First-principles data

formula	space group	case	method	remark	density of states N(E) averaged over approximately EF ± 0.2 eV [states/eV per atom]
AgCu2In5	Cm	-2.4% biaxial strain in the (001) plane	DFT (LDA)	doubtful: the k-mesh, or the interpolation on it, may be too coarse	0.346
Co5MoRuTa	Pmm2, #25	-	DFT (LDA)	-	0.953
CuNiSn	Imma, #74	at 4.5 GPa	DFT (PBEsol)	-	0.597
Rh7Ge	Pmm2	-	MS1	-	1.126